DFT results

* TaAl3 (I4/mmm), D022 structure, in biaxial tension in (001), equal strains in the plane, free along its normal: DFT (r2SCAN) mean in-plane true stress (at 12% biaxial strain) 22.5 GPa, mean in-plane true stress (at 14% biaxial strain) 23.3 GPa, mean in-plane true stress (at 15% biaxial strain) 22.8 GPa, mean in-plane true stress (at 16% biaxial strain) 22.1 GPa
* ZrN (Fm-3m), in biaxial tension in (100), equal strains in the plane, free along its normal: DFT (r2SCAN) (remark: past the first instability in r2SCAN) mean in-plane true stress (at 10% biaxial strain) 32.9 GPa, mean in-plane true stress (at 12% biaxial strain) 34.6 GPa, mean in-plane true stress (at 14% biaxial strain) 35.0 GPa, mean in-plane true stress (at 16% biaxial strain) 34.9 GPa, mean in-plane true stress (at 18% biaxial strain) 34.4 GPa, mean in-plane true stress (at 20% biaxial strain) 33.3 GPa
* NbN (Fm-3m), in biaxial tension in (111), equal strains in the plane, free along its normal: RPBE (remark: in r2SCAN the structure is unstable, or nearly so, even before it's strained) mean in-plane true stress (at 12% biaxial strain) 32.7 GPa, mean in-plane true stress (at 13% biaxial strain) 33.4 GPa, mean in-plane true stress (at 14% biaxial strain) 33.5 GPa, mean in-plane true stress (at 14.5% biaxial strain) 33.1 GPa, mean in-plane true stress (at 15% biaxial strain) 32.2 GPa, mean in-plane true stress (at 16% biaxial strain) 26.8 GPa
* Ru (Fm-3m), in biaxial tension in (110), equal strains in the plane, free along its normal: RPBE (remark: past the first instability in r2SCAN) mean in-plane true stress (at 16% biaxial strain) 38.8 GPa
* PtAl2 (Fm-3m), fluorite-type structure, in biaxial tension in (111), equal strains in the plane, free along its normal: DFT-PBEsol mean in-plane true stress (at 0.8% biaxial strain) 1.56 GPa, mean in-plane true stress (at 2% biaxial strain) 3.77 GPa, mean in-plane true stress (at 4% biaxial strain) 7.59 GPa, mean in-plane true stress (at 6% biaxial strain) 11.1 GPa